Simulation summary

compound; space group; functional; density [g/cm³]; energy above competing phases [meV/atom]; experimental value
monoclinic NiO2H; Cm, #8; r2SCAN+U; 4.64; 45; NiO2H (β): density 4.68 g/cm³